Calculated properties

PbMn2F6 [P-31m, no. 162]; DFT-LDA; largest on-site spin moment: 4.408 μB; magnetocrystalline anisotropy energy (positive for an easy axis): -0.032 meV per atom; magneto-crystalline anisotropy energy (MAE) per volume (positive values favour an easy axis): -0.336 MJ/m³; mL (most magnetic element): 0.005 μB
Mn3Cr5Fe3Si5 [R3m, no. 160], biaxial ε∥ = +3%, (0001) plane; r²SCAN (remark: doubtful); spin polarization P close to the Fermi level: 28.24 %; largest on-site spin moment: 3.155 μB; strain-induced change in total energy: 49.36 meV per atom; mean in-plane stress (negative in compression): 5.725 GPa
C16H28N2O2Hg [C2, no. 5]; r²SCAN+D3(BJ); calculated minimum vertical band gap: 2.993 eV
BaOsN3 [Pmc21]; LAK (remark: doubtful: it includes the strain energy of another functional's geometry); ΔEf: -0.33 eV atom⁻¹
AgCdHgBSe4 [I-4, no. 82], uniaxially strained by +2% along [100]; HSE; unit-cell parameter c: 11.42 Å; mass per unit volume: 6.438 g/cm³; mean nearest-neighbour distance: 2.301 Å; minimum first-shell distance around Cd: 2.655 Å; maximum first-shell Cd–neighbour separation r_max: 2.656 Å; mean transverse normal strain: -0.760 %
Ta4HfW5 [P4/mmm, no. 123]; PET-OMat-S (machine-learned potential); mean atomic volume: 17.4 Å³ per atom
LaLuO3 [Imma]; MACE-MPA-0 (machine-learned potential); lowest q = 0 optical phonon frequency ν_opt (minus sign if imaginary): -40.54 cm^-1
La2NiSb [Pnma], -1% uniaxial strain along [001]; r²SCAN; mean atomic volume: 27.8 Å³ per atom